Simulation summary

wurtzite AlN with Ca on 8.33% of the cation sites and Hf on 8.33% of the cation sites, (0001) film at -2% biaxial strain, one quasi-random Al40Ca4Hf4N48 cell by r2SCAN+rVV10 (remark: not checked against measurements) -> a lattice parameter 3.139 Å, lattice parameter c 5.122 Å
wurtzite Al₀.₈₃Sc₀.₁₇N with 4.17% In on the cation sublattice, stress-free, Al₃₈Sc₈In₂N₄₈ SQS supercell, one configuration by HSE06 hybrid DFT (remark: not checked against measurements) -> a lattice parameter 3.195 Å, lattice parameter c 5.040 Å
wurtzite GaN with Mg on 25% of the cation sites and Ge on 25% of the cation sites, stress-free, one quasi-random Ga24Mg12Ge12N48 cell by r2SCAN meta-GGA (remark: not checked against measurements) -> a lattice parameter 3.215 Å, lattice parameter c 5.192 Å
(Mg, Nb)-codoped GaN in the rocksalt structure (33.3% and 16.7% of cation sites, respectively), stress-free, Ga₂₄Mg₁₆Nb₈N₄₈ SQS supercell, one configuration by DFT (PBEsol) (remark: not checked against measurements) -> a lattice parameter 4.307 Å
Lu₂Pt (No. 62), b is the shortest and c the longest lattice vector by r2SCAN meta-GGA -> unit-cell parameter a 6.956 Å, length of lattice vector b 4.657 Å, c 8.558 Å
Hf₃Cu₄Ge₂ (No. 189) by r2SCAN meta-GGA -> unit-cell parameter a 6.338 Å, c 3.980 Å
layered hexagonal (held flat) GaN with La on 8.33% of the cation sites, clamped to the wurtzite phase's (0001) plane at +2% biaxial strain, one quasi-random Ga44La4N48 cell by r2SCAN+rVV10 (remark: not checked against measurements) -> a lattice parameter 3.313 Å, lattice parameter c 5.018 Å
polar orthorhombic (Pca21) Hf0.5Zr0.5O2 with Y on 12.5% of the cation sites and W on 6.25% of the cation sites, stress-free, one quasi-random Hf13Zr13Y4W2O64 cell by r2SCAN meta-GGA (remark: not checked against measurements) -> a lattice parameter 5.305 Å, unit-cell dimension along the b axis 5.084 Å, lattice parameter c 5.109 Å